Co2 Ge1 Ni2 Pb1 (space group P4mm); PBEsol (remark: doubtful: the cell is unstable against strain in DFT); elastic constant C11: 170.6 GPa; elastic constant C12: 152.3 GPa; elastic constant C13: 137.7 GPa; elastic constant C33: 174.9 GPa; elastic constant C44: -26.95 GPa
tantalum silicide TaSi (space group P-6m2); PBEsol (remark: doubtful: the cell is unstable against strain in DFT); elastic constant C11: 160.2 GPa; elastic constant C12: 224.1 GPa; elastic constant C13: 171.1 GPa; elastic constant C33: 362.9 GPa; elastic constant C44: 140.7 GPa
platinum indium antimonide Pt3InSb (space group P-6m2); PBEsol (remark: doubtful: the cell is unstable against strain in DFT); elastic constant C11: 171.1 GPa; elastic constant C12: 195.2 GPa; elastic constant C13: 100.9 GPa; elastic constant C33: 294.4 GPa; elastic constant C44: 20.23 GPa
intermetallic ZrTa2Nb3 (space group P4/mmm); SevenNet-0 (machine-learned potential); elastic constant C11: 175.3 GPa; elastic constant C12: 132.4 GPa; elastic constant C13: 133.2 GPa; elastic constant C33: 159.4 GPa; elastic constant C44: -4.25 GPa